vacancy-compensated Sr-doped ZrO2 (monoclinic, P21/c) with 9.38% Sr on cation sites and 4.69% vacancies on O sites (stress-free, one quasi-random Zr29Sr3O61 cell) was studied in r²SCAN+rVV10, where its density equals 5.607 g cm⁻³ and its effective frequency of the polar lattice vibrations equals 330 cm-1.